DFT results

Calculations on an ordered In$_{0.2}$Ga$_{0.8}$P$_{0.2}$Sb$_{0.8}$(11-20) slab (R3m) (4.3 Å thin film) with r²SCAN+SOC (remark: doubtful: it includes the strain energy of another functional's geometry) yield a γ$_{surf}$ of 0.39 J m-2.
With DFT (PBEsol), we obtain for a Fe$_2$Ni(0 0 1) slab (Cmcm) (5.1 Å thin film) a computed band gap of 0.00 eV.
Calculations on the (010) surface of Rb3LaCl6 (C2/m) (12.0 Å film) with PET-OMAD-S (machine-learned potential) yield a γ$_{surf}$ of 0.13 J m-2.
With PET-OMat-S (machine-learned potential), we obtain for Ge substituting for Si in gamma-Y2Si2O7 (P21/c) (1 in 8) a substitution energy of 3.59 eV.
Calculations on ordered In$_{0.4}$Al$_{0.6}$P$_{0.2}$As$_{0.8}$ (Cm) with hybrid DFT (HSE06) yield an average volume per atom of 24.4 Å3/atom.
With mTASK, we obtain for a sheet of RhSbS3 (P21/m) (2 layers) an IP of 4.80 eV.
Calculations on Ag substituting for Bi in tetragonal zircon BiVO4 (I41/amd) (1 in 8) with DD-r²SCANH yield a computed largest E$_g$ near the Fermi energy of 2.597 eV and a computed HOMO-LUMO gap of 1.629 eV.
With r²SCAN+D3(BJ)-ATM, we obtain for a neutral Zn vacancy in Ti2ZnGa (P4/mmm) (32-atom cell, from the pure elements) a defect formation enthalpy ΔH$_f$ of 2.14 eV.
With SCAN, we obtain for a K$_2$HOBr(1 0 0) slab (P2$_1$/m) (19.0 Å thin film) (remark: doubtful: it includes the strain energy of another functional's geometry) a γ$_{surf}$ of 0.23 J m-2.
With DFT (r2SCAN), we obtain for SrLa$_3$LiMg (I4/mmm) a density of 4.102 g/cm³, a nearest-neighbor distance averaged over all atoms of 3.495 Å, a unit-cell edge length a of 5.615 Å, a c-axis length of 27.51 Å, an average distance d$_{avg}$ from Mg to the 13 nearest atoms of 3.616 Å and an average distance d$_{avg}$ from Li to the 13 nearest atoms of 3.616 Å.
With hybrid DFT (HSE06), we obtain for La$_4$SnPbO$_{10}$ (P2/m) a computed band gap of 2.79 eV.
Calculations on an aluminum-for-indium substitution in ZrIr$_2$In (I4/mmm) (1 in every 8 substituted) with DFT (r2SCAN) yield a density of electronic states g(E) within roughly 0.4 eV on either side of the Fermi level of 0.234 states/eV per atom.
Calculations on a carbon-for-nitrogen substitution (site 5 of 6) in Zn$_3$Al$_2$Zr$_3$N$_8$ (Cm) (1 in every 16 substituted) with r²SCAN+rVV10 yield a net spin magnetisation per cell of 1 μ_B and a highest spin magnetic moment among all atomic sites of 0.416 μ_B.
With r²SCAN+D3(BJ), we obtain for a two-dimensional structure of Cu$_2$MoCl$_6$ (R3) (1 ML) a nearest-neighbor distance averaged over all atoms of 2.230 Å, a vertical distance between the top and bottom atoms of 2.872 Å and a unit-cell edge length a of 6.263 Å.
Calculations on an indium-for-magnesium substitution (14-fold site) in Mg$_5$PdAl (P4/mmm) (1 in every 20 substituted) with DFT (r2SCAN) yield a unit-cell edge length a of 4.507 Å, a c-axis length of 7.039 Å, an average bond length at the dopant site (14 nearest neighbors) of 3.161 Å and a change in average atomic volume of 0.369 %.
Calculations on a neutral Te interstitial in HgZn4S3Te2 (Cm) (30-atom cell) with DFT (r2SCAN) yield a computed largest E$_g$ near the Fermi energy of 1.120 eV and a computed HOMO-LUMO gap of 1.120 eV.